Computed values

We ran rev-vdW-DF2 on CHCHC(ads) → CCHC(ads) + H(ads) on the Rh(111) surface (remark: this method missed its lab check) and found that its barrier height from the adsorbed reactant to the transition state is 0.75 eV.
When the reaction Ti(cyclo[CCHCHCHCH])(N(CH3)2)3* → Ti(N(CH3)2)3* + cyclo[CCHCHCHCH]* on Al-terminated Al3Ti(110) is calculated with rev-vdW-DF2 (remark: this method missed its lab check; the barrier may be too low, as DFT didn't follow the whole path), the barrier height from the adsorbed reactant to the transition state is 0.55 eV.
We ran RPBE//rev-vdW-DF2 on the reaction COOH* → COH* + O* on Ru(10-15) and found that its barrier height from the adsorbed reactant to the transition state is 1.38 eV.
We ran r²SCAN+rVV10//rev-vdW-DF2 on the reaction cyclo[C(CH3)(SiH3)CHCHCHCH]* → (MeCp)* + SiH3* on Si-terminated PtSi(011) (axes b < a < c) (remark: the same calculation in rev-vdW-DF2 missed its lab check) and found that its barrier height from the adsorbed reactant to the transition state is 1.27 eV and its transition-state energy referenced to the vapor-phase reactant is -0.92 eV.